Calculated properties

Within r²SCAN+SOC, a (1 0 0)-oriented surface of PdGa3 (Cmcm) (6.8-Å-thick slab) (remark: doubtful: it includes the strain energy of another functional's geometry) is found to have a surface energy of 0.87 J m-2.